Simulation summary

Formula & Symmetry & Case & Method & Calculated energy gap [eV] \\
\hline
potassium hexafluoroarsenate(V) (KAsF$_{6}$) & C2/m & (010) surface plane, film thickness 11.5 Å & hybrid DFT (HSE06) & 8.42 \\
Ti$_{3}$Au$_{4}$Al(100) slab & I4/mmm & film thickness 4.4 Å & HISS & 0.00 \\